Computed values

## ZrTa2 in P6_3/mmc, No. 194
EAM (force field) results
lowest optical phonon at the zone centre (negative if imaginary): 47.56 cm⁻¹

## Hg2Zn2S3Te in P3m1, No. 156
MACE-MPA-0 (machine-learned potential) results
lowest optical phonon at the zone centre (negative if imaginary): 21.39 cm⁻¹

## Co3Cu in R-3m, No. 166
MACE-MPA-0 (machine-learned potential) results
lowest optical phonon at the zone centre (negative if imaginary): 93.56 cm⁻¹

## Sr3CaZn2 in P4/mmm, No. 123
DFT (PBEsol) results
lowest optical phonon at the zone centre (negative if imaginary): 49.12 cm⁻¹

## CaCoPdGe2 in I-4m2, No. 119
PET-OMat-S (machine-learned potential) results
lowest optical phonon at the zone centre (negative if imaginary): 102.6 cm⁻¹

## BaCuSi in P4/nmm, No. 129
PET-OMAD-S (machine-learned potential) results
lowest optical phonon at the zone centre (negative if imaginary): 49.43 cm⁻¹

## Li5CuO4 in P-1
SevenNet-0 (machine-learned potential) results
lowest optical phonon at the zone centre (negative if imaginary): 144.6 cm⁻¹

## La4Zn2O in I4/mmm
DFT (PBEsol) results
lowest optical phonon at the zone centre (negative if imaginary): 51.79 cm⁻¹

## RhAuIn4 in P4/mmm
DFT (PBEsol) results
lowest optical phonon at the zone centre (negative if imaginary): 72.20 cm⁻¹

## HfTiAg2 in P4mm
DFT (PBEsol) results
lowest optical phonon at the zone centre (negative if imaginary): 122.1 cm⁻¹

## SrIrCuO5 in C2/c, No. 15
MACE-MPA-0 (machine-learned potential) results
lowest optical phonon at the zone centre (negative if imaginary): 49.65 cm⁻¹

## NbSn2S6 in P-31m, No. 162
rVV10 results
lowest optical phonon at the zone centre (negative if imaginary): -102.3 cm⁻¹

## Nb3VTe8 in R-3m
rVV10 results
remark: not the ground state
lowest optical phonon at the zone centre (negative if imaginary): 28.01 cm⁻¹

## In2Al3P4Sb in R3m, No. 160
PET-MAD-S 1.6 (machine-learned potential) results
lowest optical phonon at the zone centre (negative if imaginary): 42.20 cm⁻¹

## Zr3Al2O in P4_132, No. 213
SevenNet-0 (machine-learned potential) results
lowest optical phonon at the zone centre (negative if imaginary): 56.71 cm⁻¹

## Ta3AsP2 in P-6m2, No. 187
DFT (PBEsol) results
lowest optical phonon at the zone centre (negative if imaginary): 127.3 cm⁻¹

## RuCu2Al6 in P-3m1
PET-MAD-S 1.6 (machine-learned potential) results
lowest optical phonon at the zone centre (negative if imaginary): 91.05 cm⁻¹

## Zr2TiAl3 in P6_3/mmc, No. 194
PET-MAD-S 1.6 (machine-learned potential) results
lowest optical phonon at the zone centre (negative if imaginary): 106.8 cm⁻¹

## Sr3CaS4 in P4/mmm
MACE-MPA-0 (machine-learned potential) results
lowest optical phonon at the zone centre (negative if imaginary): 61.71 cm⁻¹

## Mg2Cu3P in P63/mmc
DFT (PBEsol) results
lowest optical phonon at the zone centre (negative if imaginary): 97.34 cm⁻¹

## WSnF5 in C2/c
DFT (PBEsol) results
lowest optical phonon at the zone centre (negative if imaginary): -93.36 cm⁻¹

## SrY4Rh5 in P4/mmm, No. 123
MACE-MPA-0 (machine-learned potential) results
lowest optical phonon at the zone centre (negative if imaginary): 36.10 cm⁻¹

## BaSrPdGa in R3m, No. 160
DFT (PBEsol) results
lowest optical phonon at the zone centre (negative if imaginary): 58.81 cm⁻¹

## TiGa2F8 in C2/m, No. 12
DFT (PBEsol) results
lowest optical phonon at the zone centre (negative if imaginary): 48.30 cm⁻¹